[PBE] TiNiSi (F-43m), (110) surface, 3.9 Å film: ionization energy = 3.85 eV
[PBEsol] orthorhombic Ti3WAl8 (Amm2, No. 38), Mn_Ti center (site 2 of 3), site fraction 1/9: density of states within about 0.4 eV of the Fermi level = 0.535 states/eV per atom, spin polarisation near the Fermi level = 2.06 %, net spin moment of the cell = 2.97 μB, largest spin moment on one atom = 2.650 μB
[PBE] trigonal MgZn2O3 (P3m1, No. 156), neutral Zn_i center, in-plane biaxial strain of +0.75%, (0001) orientation (pseudocubic {111}), 24-atom simulation cell, elemental phases as reference: defect formation energy = 3.84 eV
[PET-MAD-S 1.6 (machine-learned potential)] hexagonal WHfS2Te2 (P-6m2, No. 187), neutral V_Hf center, vs. pure elements, 24 atoms/cell (remark: doubtful: it includes the strain energy of another functional's geometry): defect formation energy = 6.18 eV
[LAK] trigonal TaNbCN (P3m1, No. 156), O_N center, 25% O doping: density of states within about 0.4 eV of the Fermi level = 0.436 states/eV per atom
[LDA] In5P2As3 (Cm), neutral In-on-As antisite (site 3 of 3), 30-atom cell (remark: doubtful): net spin moment of the cell = 0.410 μB, largest spin moment on one atom = 0.102 μB
[HSE06] rhombohedral GeSb2STe3 (R3m, No. 160), freestanding sheet, number of layers: 1 (remark: doubtful): electron affinity = 4.20 eV
[PBE] Ge5STe4 (Cm), (010) surface, 6.2 Å film: ionization energy = 4.97 eV
[PBE] rutile WO2 (P42/mnm), (001) surface, 4.1 Å film: mean distance to the nearest neighbour = 1.963 Å, distance between the film's outermost nuclei = 2.567 Å, shortest distance between two atoms = 1.957 Å
[optB88-vdW] orthorhombic Nb2CuAl (Pmmm, No. 47), Zn_Cu center, 12.5% Zn-doped, +1% (001) epitaxial strain ({100} in tetragonal indexing): density of states within about 0.4 eV of the Fermi level = 0.641 states/eV per atom
[HSE06] triclinic RbKSe3 (P1, No. 1), Te_Se center (site 2 of 4), site fraction 1/18: theoretical widest gap near the Fermi level = 1.438 eV, theoretical gap between filled and empty levels = 1.438 eV
[LDA] orthorhombic CrGaS2Br2 (Pmm2, No. 25): largest spin moment on one atom = 2.669 μB
[MACE-MPA-0+D3(BJ) (machine-learned potential)] tetragonal Sr2HfSnO6 (P4/m, No. 83): volume = 13.6 Å³/atom
[rev-vdW-DF2] tetragonal Hf4NbC5 (110) (I4/mmm, No. 139), thickness t = 6.9 Å: density of states within about 0.2 eV of the Fermi level = 0.155 states/eV per atom
[PBE] cubic LiIrAl2 (Fm-3m, No. 225): density of states within about 0.4 eV of the Fermi level = 0.377 states/eV per atom
[PBEsol] monoclinic ScInAl2N4 (P2/m, No. 10): shear modulus (Hill average) = 146.5 GPa, Young's modulus (Hill average) = 360.7 GPa
[MACE-MPA-0 (machine-learned potential)] Cs2NaCoF6 (R-3m): volume = 18.6 Å³/atom
[LDA] Rh, (111)-oriented film, approximately 11 Å thick, with Au on the outermost Rh sites: density of states within about 0.2 eV of the Fermi level = 1.135 states/eV per atom
[r2SCAN] trigonal WTi7N8 (P-3m1, No. 164), neutral V_Ti center (site 1 of 3), vs. pure elements, 32 atoms/cell: defect formation energy = 2.82 eV
[PBEsol] rhombohedral CoNiSi4 (11-20) (R-3m, No. 166), thickness t = 7.5 Å: mean distance to the nearest neighbour = 2.299 Å, distance between the film's outermost nuclei = 5.766 Å, shortest distance between two atoms = 2.273 Å
[LDA] columbite TiO2 (100), thickness t = 9.1 Å: surface energy = 1.66 J/m2; vs experiment: TiO2 (rutile, P42/mnm): mean surface energy = 2.2 J/m² (surface enthalpy)
[LDA] SnHfS3 (Pnma): energy of formation = -1.25 eV/atom
[PBE] α-Ge (111), 10.0 Å slab, dangling bonds saturated with H: electron affinity = 4.18 eV
[LDA] rhombohedral CeZrO2S2 (R3m, No. 160), freestanding sheet, number of layers: 1: cleavage energy = 0.17 J/m2